{"formula": "MnFeAu8Zn6", "sg": "I4/mmm", "xc": "r2SCAN meta-GGA", "density of states N(E) averaged over approximately EF ± 0.4 eV [states/eV per atom]": 0.304, "spin polarisation near the Fermi level [%]": -17.75, "maximum spin magnetic moment on a single atom [Bohr magnetons]": 4.159, "E_mix (ref. MnAu4Zn3 and FeAu4Zn3, both P4/mmm) [meV atom⁻¹]": -1.972}
{"formula": "InAl3P2As2", "sg": "P1", "case": "neutral P-on-Al antisite (site 3 of 3), 32-atom cell", "xc": "DFT (PBEsol)", "mean outward relaxation of the nearest neighbours around the defect [Å]": 0.052, "maximum displacement of a host atom from its unrelaxed position [Å]": 0.105}
{"formula": "InI2", "sg": "Pnna", "case": "(001) surface, 5.5 Å film", "xc": "HSE06 hybrid DFT", "theoretical bandgap [eV]": 3.17}
{"formula": "HfGe3O8", "sg": "P2/m", "case": "neutral Hf monovacancy, pure-element reservoirs, 48-atom supercell", "xc": "r²SCAN+rVV10", "remark": "doubtful: it includes the strain energy of another functional's geometry", "ΔEf [eV]": 16.35}
{"formula": "Mg2SiO4", "sg": "Fddd", "case": "(001)-oriented surface, 10.8 Å thin film", "experimental value": "bulk Mg2SiO4 (forsterite, Pnma): band gap 8.8 eV", "xc": "DFT (PBEsol)", "theoretical lowest direct bandgap [eV]": 3.391}
{"formula": "Ag2HgGeSOTe2", "sg": "P1", "xc": "WC", "theoretical bandgap [eV]": 0.00}
{"formula": "Y2Nb2C3", "sg": "P-1", "case": "neutral Nb interstitial, 35-atom cell", "xc": "HSE06 hybrid DFT", "density of states N(E) averaged over approximately EF ± 0.4 eV [states/eV per atom]": 0.344}
{"formula": "NaLiAg4Cl6", "sg": "Cmmm", "xc": "PET-OMat-S+D3(BJ) (machine-learned potential)", "modulus of rigidity (Hill average) [GPa]": 10.90, "Young's modulus (Voigt–Reuss–Hill average) [GPa]": 30.16, "highest Gamma-point phonon wavenumber of the calculated cell [cm⁻¹]": 225.7, "E_mix (ref. NaAg2Cl3 and LiAg2Cl3, both I4/mmm) [meV atom⁻¹]": 0.937, "Poisson's ratio (Hill)": 0.384, "longitudinal acoustic velocity (polycrystalline average) [km s⁻¹]": 3.555}
{"formula": "Al2BAs3", "sg": "Imm2", "xc": "HSE06 hybrid DFT", "lattice constant a [Å]": 3.760, "unit-cell parameter b [Å]": 11.42, "c-axis length [Å]": 5.464, "crystallographic density Dx [g cm⁻³]": 4.099, "⟨dNN⟩ [Å]": 2.216, "minimum distance between any two atoms [Å]": 2.083}
{"formula": "IrCu3Al6", "sg": "P3m1", "case": "(11-20)-oriented surface, 6.2 Å thin film", "xc": "HSE06 hybrid DFT", "remark": "doubtful: it includes the strain energy of another functional's geometry", "surface energy [J/m²]": 1.42}
{"formula": "Zr2Pd3NiAl2", "sg": "P3m1", "xc": "MACE-MPA-0 (machine-learned potential)", "wavenumber of the lowest-lying optical phonon at the Brillouin zone centre (negative if imaginary) [cm⁻¹]": 79.37}
{"formula": "NbRhCuIn", "sg": "F-43m", "xc": "r²SCAN+rVV10", "heat of formation [eV per atom]": -0.28}
{"formula": "HfRhAs", "sg": "Pnma", "case": "(010) surface, 7.8 Å film", "xc": "r²SCAN+SOC", "density of states N(E) averaged over approximately EF ± 0.2 eV [states/eV per atom]": 0.502}
{"formula": "Rb3TaSe2Po2", "sg": "Fmm2", "xc": "TPSS", "theoretical lowest direct bandgap [eV]": 1.607}
{"formula": "ScRhPt2", "sg": "P4/mmm", "case": "Hf substituting for Sc, 1 of 8 replaced", "xc": "SOGGA", "energy of substitution [eV]": -0.64}
{"formula": "Sc3RhCo2", "sg": "P4/mmm", "case": "(101)-oriented surface, 8.9 Å thin film", "xc": "PBEsol+DMFT", "maximum dynamically screened moment of a d shell in the paramagnetic state [Bohr magnetons]": 0.442, "largest instantaneous d-electron local moment [Bohr magnetons]": 1.435, "quasiparticle mass enhancement": 1.431}
{"formula": "Mg3FeO4", "sg": "Pm-3m", "xc": "SevenNet-l3i5 (machine-learned potential)", "E_mix (ref. FeO and MgO, both Fm-3m) [meV atom⁻¹]": 87.60}
{"formula": "Ga3NAsSb", "sg": "Imm2", "xc": "r²SCAN+SOC", "density of states N(E) averaged over approximately EF ± 0.2 eV [states/eV per atom]": 0.175}
{"formula": "Ba2UMnO6", "sg": "Fm-3m", "xc": "LDA+U", "theoretical energy gap between occupied and unoccupied states [eV]": 1.850}
{"formula": "WRh3", "sg": "P6_3/mmc", "case": "(10-10)-oriented surface, 4.7 Å thin film", "xc": "r²SCAN+SOC", "density of states N(E) averaged over approximately EF ± 0.2 eV [states/eV per atom]": 1.387}
{"formula": "W4Ir5Zn", "sg": "P4/mmm", "case": "neutral Ir monovacancy (site 2 of 3), 40-atom supercell", "xc": "EV93", "density of states N(E) averaged over approximately EF ± 0.4 eV [states/eV per atom]": 0.507}
{"formula": "ordered AlAs0.4Sb0.6", "sg": "R3m", "xc": "r2SCAN meta-GGA", "cell volume per atom [A^3/atom]": 26.8}
{"formula": "NbPd3Zn2", "sg": "P4/mmm", "case": "(110)-oriented surface, 6.0 Å thin film", "xc": "DFT (PBEsol)", "surface energy [J/m²]": 1.91}
{"formula": "Ag5Se", "sg": "P-62m", "case": "neutral Se monovacancy, 36-atom supercell", "xc": "DFT (PBEsol)", "density of states N(E) averaged over approximately EF ± 0.4 eV [states/eV per atom]": 0.211}